First-principles data

Compound  Symmetry  Theory  Average Bader charge of Co [e]  Average Bader charge of Ni [e]  Average Bader charge of Zn [e]
CoNiZn₆  I4/mmm, tetragonal  r²SCAN  -0.07  -0.33  0.07